Simulation summary

Formula  Space group  Theory  Result
La3RuAg  No. 62  r2SCAN meta-GGA  shortest La–Ru bond length 2.48 Å; shortest La–Ag bond length 3.22 Å
LiRuIn2  Fm-3m  r2SCAN meta-GGA  shortest Li–In bond length 2.80 Å; shortest Ru–In bond length 2.80 Å
NaHfVSe4  No. 8  r2SCAN+rVV10  shortest V–Se bond length 2.58 Å; shortest Hf–Se bond length 2.63 Å; shortest Na–Se bond length 2.94 Å
SrY2Mg3  No. 123  r2SCAN meta-GGA  shortest Y–Mg bond length 3.30 Å; shortest Sr–Mg bond length 3.62 Å
Ag5GaSn  No. 15  r2SCAN meta-GGA  shortest Ag–Ga bond length 2.71 Å; shortest Ag–Sn bond length 2.84 Å
α-CeIr2Si2  -  r2SCAN meta-GGA  shortest Ir–Si bond length 2.41 Å; shortest Ce–Si bond length 3.16 Å
Sr2RhPdH6  I4/mmm  r2SCAN meta-GGA  shortest Rh–H bond length 1.76 Å; shortest Pd–H bond length 1.99 Å; shortest Sr–H bond length 2.68 Å
Rb2CdZn2S4  C2/m  r2SCAN+rVV10  shortest Zn–S bond length 2.29 Å; shortest Cd–S bond length 2.65 Å; shortest Rb–S bond length 3.37 Å
BaCu2InSe4  I-42m  r2SCAN+rVV10  shortest Cu–Se bond length 2.51 Å; shortest In–Se bond length 2.60 Å; shortest Ba–Se bond length 3.22 Å
ReBr4  C2/m  r2SCAN+rVV10  shortest Re–Br bond length 2.45 Å
Na4TmSc3Se8  No. 166  r2SCAN meta-GGA  shortest Sc–Se bond length 2.73 Å; shortest Tm–Se bond length 2.80 Å; shortest Na–Se bond length 2.94 Å
Th2Fe2Sn2C  No. 12  r2SCAN meta-GGA  shortest Fe–C bond length 1.83 Å; shortest Fe–Sn bond length 2.61 Å; shortest Th–C bond length 2.73 Å
Zr4GaSnC2  P-6m2  r2SCAN meta-GGA  shortest Zr–C bond length 2.31 Å; shortest Zr–Ga bond length 2.97 Å; shortest Zr–Sn bond length 3.11 Å
Fe3PdPt12  No. 123  r2SCAN meta-GGA  shortest Fe–Pt bond length 2.68 Å; d_NN(Pt–Pt) 2.73 Å; shortest Pd–Pt bond length 2.76 Å
LuTc2  No. 194  r2SCAN meta-GGA  d_NN(Tc–Tc) 2.56 Å; shortest Lu–Tc bond length 3.10 Å
Fe2HCl6  No. 2  r2SCAN+U+rVV10  shortest H–Cl bond length 1.32 Å; shortest Fe–Cl bond length 2.14 Å